Computed values

1. Au<sub>2</sub>CuIn (P4/mmm), at the lattice parameters of Ni<sub>2</sub>CuIn: r2SCAN 589 nm reflectivity 84.47 %, real refractive index (589 nm) 0.571, optical constant k at λ = 589 nm 3.500, real refractive index (193 nm) 1.558, optical constant k at λ = 193 nm 1.461
2. TiV<sub>2</sub>Ga<sub>3</sub> (Cmmm): PBEsol lowest Γ-point phonon frequency excluding acoustic modes (imaginary reported as negative) 172.7 1/cm